First-principles data

Within r2SCAN meta-GGA, an O atom (bonded to 3 In and 1 Zn; 3.01 Å from the defect) at an O vacancy with one H 2.7 Å away (charge -1; as H on metal; the missing O was bonded to 4 In; the metals nearest to the vacant site are In at 1.9 Å, In at 2.3 Å, In at 2.6 Å, In at 2.7 Å and In at 2.8 Å) in amorphous oxide with a metal composition of In:Ga:Zn = 3:1:1 (remark: such values missed their lab check; a learned potential made the glass; it may ionize in a larger cell; metals trap two of the electrons, and in HSE06 such forms are almost never as stable as charge +1; the sign means little, as η is near 1) is found to have an oxygen-17 quadrupolar coupling C_Q of 2.57 MHz and an EFG asymmetry parameter η of 0.92.
Within r2SCAN meta-GGA, an O atom (bonded to 1 In, 2 Ga and 1 Zn; 2.44 Å from the defect) at interstitial H (charge -1; as a hydroxyl; nearest metals Ga at 2.4 Å, In at 2.8 Å, Zn at 2.9 Å, Zn at 3.0 Å and Ga at 3.6 Å) in amorphous oxide with a metal composition of In:Ga:Zn = 3:2:1 (remark: such values missed their lab check; a learned potential made the glass; it may ionize in a larger cell; metals trap two of the electrons, and in HSE06 such forms are almost never as stable as charge +1; includes a lasting rearrangement of the glass) is found to have an oxygen-17 quadrupolar coupling C_Q of 2.33 MHz and an EFG asymmetry parameter η of 0.79.
An O atom (bonded to 3 In and 1 Zn; 2.65 Å from the defect) at an O vacancy with one H 4.1 Å away (charge +1; as H on metal; the missing O was bonded to 4 In; the metals nearest to the vacant site are In at 2.2 Å, In at 2.3 Å, In at 2.5 Å, In at 2.7 Å and Zn at 2.9 Å) in amorphous In-Zn oxide (In:Zn = 5:1) was studied in HSE06 on r2SCAN geometries (remark: such values missed their lab check; a learned potential made the glass), where its oxygen-17 quadrupolar coupling C_Q equals -2.05 MHz.
An O atom (bonded to 1 In and 2 Ga; 3.56 Å from the defect) at an O vacancy holding one H (charge -1; as H on metal; the missing O was bonded to 1 In and 2 Ga; nearest metals Ga at 1.6 Å, In at 1.7 Å, Ga at 2.1 Å, Ga at 3.2 Å and Ga at 3.8 Å) in amorphous In-Ga oxide (In:Ga = 1:2) was studied in LAK on r2SCAN geometries (remark: such values missed their lab check; a learned potential made the glass; metals trap two of the electrons, and in HSE06 such forms are almost never as stable as charge +1), where its oxygen-17 quadrupolar coupling C_Q equals 4.73 MHz.
An O atom (bonded to 1 In and 2 Ga; 2.99 Å from the defect) at interstitial H (charge -1; as a hydroxyl; nearest metals Ga at 2.5 Å, Zn at 2.7 Å, In at 2.7 Å, Ga at 3.0 Å and In at 3.0 Å) in amorphous In-Ga-Zn oxide (In:Ga:Zn = 1:4:1) was studied in r2SCAN meta-GGA (remark: such values missed their lab check; a learned potential made the glass; it may ionize in a larger cell; metals trap two of the electrons, and in HSE06 such forms are almost never as stable as charge +1; includes a lasting rearrangement of the glass), where its oxygen-17 quadrupolar coupling C_Q equals 4.40 MHz and its EFG asymmetry parameter η equals 0.82.
Within r2SCAN with semicore states, an O atom (bonded to 1 In and 2 Ga at 1.84 to 2.15 Å) in amorphous oxide with a metal composition of In:Ga:Zn = 2:3:1 (defect-free, quenched sample 5) (remark: such values missed their lab check; a learned potential made the glass) is found to have an oxygen-17 quadrupolar coupling C_Q of 4.91 MHz.
Within r2SCAN meta-GGA, an O atom (bonded to 1 Ga and 3 Zn; 3.62 Å from the defect) at an O vacancy (charge 0; the missing O was bonded to 2 Ga and 1 Zn; nearest metals Ga at 1.2 Å, Ga at 1.7 Å, Zn at 2.7 Å, Ga at 3.1 Å and Zn at 3.3 Å) in gallium zinc oxide (amorphous, 1 Ga per 1 Zn) (remark: such values missed their lab check; a learned potential made the glass) is found to have an oxygen-17 quadrupolar coupling C_Q of 4.04 MHz and an EFG asymmetry parameter η of 0.52.
An O atom (bonded to 3 In; to 4 In without the defect; 2.37 Å from the defect) (the lower in coupling of 2 such) at interstitial H (charge -1; as a hydroxyl; nearest metals In at 2.4 Å, In at 2.6 Å, In at 2.8 Å, In at 2.8 Å and In at 3.5 Å) in amorphous In-Ga oxide (In:Ga = 3:1) was studied in HSE06 on r2SCAN geometries (remark: such values missed their lab check; a learned potential made the glass; it may ionize in a larger cell; metals trap two of the electrons, and in HSE06 such forms are almost never as stable as charge +1; includes a lasting rearrangement of the glass), where its oxygen-17 quadrupolar coupling C_Q equals 4.36 MHz.
Within HSE06 on r2SCAN geometries, an O atom (bonded to 3 Ga; 3.68 Å from the defect) at an O vacancy holding one H (charge +1; as H on metal; the missing O was bonded to 3 Ga; nearest metals Ga at 1.7 Å, Ga at 2.1 Å, Ga at 2.2 Å, Ga at 3.4 Å and Ga at 3.6 Å) in amorphous In-Ga oxide (In:Ga = 1:5) (remark: such values missed their lab check; a learned potential made the glass; the structure isn't a minimum in HSE06) is found to have an oxygen-17 quadrupolar coupling C_Q of 5.25 MHz.
Within r2SCAN with semicore states, an O atom (bonded to 3 Ga and 1 Zn at 1.90 to 2.29 Å) in gallium zinc oxide (amorphous, 5 Ga per 1 Zn) (defect-free, quenched sample 7) (remark: such values missed their lab check; a learned potential made the glass) is found to have an oxygen-17 quadrupolar coupling C_Q of -3.65 MHz.
Within r2SCAN meta-GGA, an O atom (of a hydroxyl; neighbours Zn at 2.07 Å (which has 4 O), In at 2.17 Å (5 O), Zn at 2.21 Å (4 O); H at 0.974 Å; 0.97 Å from the defect) at an O vacancy holding two H (charge +2; as one H on metal and a hydroxyl; the missing O was bonded to 2 In and 2 Zn; nearest metals In at 2.1 Å, Zn at 2.1 Å, Zn at 2.4 Å, In at 2.8 Å and Zn at 3.0 Å) in indium zinc oxide (amorphous, 1 In per 2 Zn) (remark: such values missed their lab check; a learned potential made the glass) is found to have an oxygen-17 quadrupolar coupling C_Q of -6.17 MHz and an EFG asymmetry parameter η of 0.18.
Within LAK on r2SCAN geometries, an O atom (bonded to 1 In and 3 Zn; 2.82 Å from the defect) at an O vacancy holding two H (charge 0; as two H on metals; the missing O was bonded to 1 Ga and 3 Zn; nearest metals Ga at 1.6 Å, Zn at 2.1 Å, Zn at 2.2 Å, Zn at 2.7 Å and Zn at 3.4 Å) in amorphous In-Ga-Zn oxide (In:Ga:Zn = 1:3:6) (remark: such values missed their lab check; a learned potential made the glass) is found to have an oxygen-17 quadrupolar coupling C_Q of 1.53 MHz.
An O atom (bonded to 1 Ga and 2 Zn; 2.88 Å from the defect) at an O vacancy holding one H (charge -1; as H on metal; the missing O was bonded to 3 Ga; nearest metals Ga at 1.5 Å, Ga at 1.9 Å, Ga at 2.0 Å, Zn at 2.5 Å and Zn at 3.4 Å) in amorphous Ga-Zn oxide (Ga:Zn = 1:2) was studied in LAK on r2SCAN geometries (remark: such values missed their lab check; a learned potential made the glass; it may ionize in a larger cell; metals trap two of the electrons, and in HSE06 such forms are almost never as stable as charge +1), where its oxygen-17 quadrupolar coupling C_Q equals 3.55 MHz.
An O atom (bonded to 1 Ga and 3 Zn; 3.46 Å from the defect) at an O vacancy (charge 0; the missing O was bonded to 2 Ga and 2 Zn; nearest metals Ga at 1.3 Å, Zn at 1.8 Å, Zn at 2.0 Å, Ga at 2.4 Å and Ga at 3.2 Å) in amorphous In-Ga-Zn oxide (In:Ga:Zn = 1:2:1) was studied in LAK on r2SCAN geometries (remark: such values missed their lab check; a learned potential made the glass; includes a lasting rearrangement of the glass), where its oxygen-17 quadrupolar coupling C_Q equals 2.39 MHz.
Within r2SCAN meta-GGA, an O atom (bonded to 3 Ga; 3.15 Å from the defect) at interstitial H (charge -1; as a hydroxyl; nearest metals Ga at 2.4 Å, Ga at 2.4 Å, Ga at 2.5 Å, Ga at 3.0 Å and Ga at 3.2 Å) in Ga2O3 in the amorphous phase (remark: such values missed their lab check; a learned potential made the glass; metals trap two of the electrons) is found to have an oxygen-17 quadrupolar coupling C_Q of 6.04 MHz and an EFG asymmetry parameter η of 0.56.
An O atom (bonded to 2 Ga and 2 Zn; to 1 Ga and 2 Zn without the defect; 2.96 Å from the defect) at interstitial H (charge +1; as a hydroxyl; nearest metals Ga at 2.2 Å, Zn at 2.4 Å, Zn at 2.4 Å, Zn at 2.5 Å and In at 2.7 Å) in non-crystalline InGaZnO4 formed by cooling at 3 kelvin per picosecond was studied in HSE06 on r2SCAN geometries (remark: such values missed their lab check; a learned potential made the glass), where its oxygen-17 quadrupolar coupling C_Q equals 4.15 MHz.
Within LAK on r2SCAN geometries, an O atom (bonded to 4 In; 3.66 Å from the defect) at an O vacancy (charge +2; the missing O was bonded to 4 In; nearest metals In at 2.3 Å, In at 2.5 Å, In at 2.5 Å, In at 3.1 Å and In at 3.6 Å) in amorphous In-Ga-Zn oxide (In:Ga:Zn = 10:1:1) (remark: such values missed their lab check; a learned potential made the glass) is found to have an oxygen-17 quadrupolar coupling C_Q of -1.25 MHz.
Within r2SCAN meta-GGA, an O atom (bonded to 4 In; 2.75 Å from the defect) at an O vacancy with one H 2.5 Å away (charge -1; as H on metal; the missing O was bonded to 3 In; the metals nearest to the vacant site are In at 1.7 Å, In at 2.0 Å, In at 2.5 Å, In at 3.3 Å and In at 4.0 Å) in In2O3 in the amorphous phase (remark: such values missed their lab check; a learned potential made the glass; it may ionize in a larger cell; metals trap two of the electrons, and in HSE06 such forms are almost never as stable as charge +1; the sign means little, as η is near 1) is found to have an oxygen-17 quadrupolar coupling C_Q of -3.92 MHz and an EFG asymmetry parameter η of 0.99.
An O atom (bonded to 3 In and 1 Ga; 3.94 Å from the defect) at an O vacancy (charge +2; the missing O was bonded to 3 In and 1 Ga; nearest metals In at 2.0 Å, In at 2.1 Å, Ga at 2.3 Å, In at 2.5 Å and Ga at 3.3 Å) in indium gallium oxide (amorphous, 1 In per 1 Ga) was studied in LAK on r2SCAN geometries (remark: such values missed their lab check; a learned potential made the glass), where its oxygen-17 quadrupolar coupling C_Q equals -2.46 MHz.
Within r2SCAN meta-GGA, an O atom (bonded to 1 In and 2 Zn; to 1 In and 3 Zn without the defect; 1.89 Å from the defect) at an O vacancy (charge +2; the missing O was bonded to 3 In and 1 Zn; nearest metals Zn at 2.0 Å, In at 2.2 Å, In at 2.6 Å, Zn at 2.8 Å and In at 3.2 Å) in amorphous In-Ga-Zn oxide (In:Ga:Zn = 2:1:2) (remark: such values missed their lab check; a learned potential made the glass) is found to have an oxygen-17 quadrupolar coupling C_Q of 4.98 MHz and an EFG asymmetry parameter η of 0.58.
Within r2SCAN meta-GGA, an O atom (neighbours In at 2.04 Å (which has 5 O), In at 2.10 Å (5 O), In at 2.10 Å (5 O); 3.03 Å from the defect) at an O vacancy (charge +2; the missing O was bonded to 4 In and 1 Zn; nearest metals Zn at 2.3 Å, In at 2.4 Å, In at 2.4 Å, In at 2.5 Å and In at 2.8 Å) in indium zinc oxide (amorphous, 2 In per 1 Zn) (remark: such values missed their lab check; a learned potential made the glass; includes a lasting rearrangement of the glass) is found to have an oxygen-17 quadrupolar coupling C_Q of 3.93 MHz and an EFG asymmetry parameter η of 0.31.
Within r2SCAN meta-GGA, an O atom (bonded to 3 In and 1 Ga; to 2 In and 1 Ga without the defect; 2.55 Å from the defect) at interstitial H (charge -1; as H on metal; nearest metals In at 1.7 Å, Ga at 2.6 Å, In at 2.8 Å, In at 3.0 Å and In at 3.4 Å) in indium gallium oxide (amorphous, 2 In per 1 Ga) (remark: such values missed their lab check; a learned potential made the glass; usually not the lowest form at this charge; includes a lasting rearrangement of the glass) is found to have an oxygen-17 quadrupolar coupling C_Q of 4.55 MHz and an EFG asymmetry parameter η of 0.33.
An O atom (bonded to 1 In and 3 Zn; 3.03 Å from the defect) at interstitial H (charge -1; as H on metal; nearest metals Zn at 1.7 Å, Zn at 1.7 Å, Zn at 1.9 Å, Zn at 3.1 Å and Zn at 3.2 Å) in indium zinc oxide (amorphous, 1 In per 5 Zn) was studied in HSE06 on r2SCAN geometries (remark: such values missed their lab check; a learned potential made the glass; usually not the lowest form at this charge), where its oxygen-17 quadrupolar coupling C_Q equals 1.79 MHz.
An O atom (bonded to 4 Zn; 2.65 Å from the defect) at interstitial H (charge -1; as H on metal; nearest metals Zn at 1.7 Å, Zn at 1.7 Å, Zn at 2.2 Å, Zn at 2.8 Å and Zn at 3.4 Å) in gallium zinc oxide (amorphous, 1 Ga per 5 Zn) was studied in r2SCAN meta-GGA (remark: such values missed their lab check; a learned potential made the glass; usually not the lowest form at this charge), where its oxygen-17 quadrupolar coupling C_Q equals -2.01 MHz and its EFG asymmetry parameter η equals 0.77.